{"formula": "α-quartz SiO2(0001) with 9.7 F per nm²", "case": "etch step (*O)SiF3 + *Si-F → *O-*Si + SiF4(g) (SiF4 leaving, with a neighbour's F; once the site has reacted with 1 HF), 1.44 nm² cell", "xc": "r2SCAN+rVV10", "remark": "this method missed its lab check on barriers", "Ea [eV]": 3.00, "backward barrier from the surface-bound products [eV]": 0.63}